Within r2SCAN with HSE06 band edges, a Zn monovacancy in AgZnVO4 [I-4] (remark: further charges may be stable) is found to have a ZPL energy for electron capture by the -1 charge state of 1.73 eV, a structural relaxation energy after a defect of charge -1 captures an electron of 0.71 eV, a ⟨ħω⟩ (e⁻ capture, initial q = -1) of 64 meV, a classical electron capture barrier ΔEb (initial charge -1) of 0.37 eV, a peak emission energy Eem for electron capture at charge -1 (if radiative) of 1.02 eV and a free-to-bound emission linewidth at room temperature (electron capture in charge state -1) of 0.54 eV.